## 3C-SiC (F-43m) containing 1.5×10²¹ cm⁻³ of substitutional Tl_C (3.12% of the C sublattice), periodic charge-neutral doping, pristine r2SCAN lattice constants, SOC not included
HSE06 on r2SCAN geometries results
remark: not checked against measurements
computed mean energy of the lowest minority-spin impurity band in the gap (above the valence band edge): 1.74 eV
computed bottom of the lowest minority-spin impurity band in the gap (above the valence band edge): 1.74 eV
computed top of the lowest minority-spin impurity band in the gap (above the valence band edge): 2.14 eV
filling of the lowest minority-spin impurity band in the gap: 100 %
share on Tl of the lowest minority-spin impurity band in the gap: 31 %
share on Tl's neighbors of the lowest minority-spin impurity band in the gap: 27 %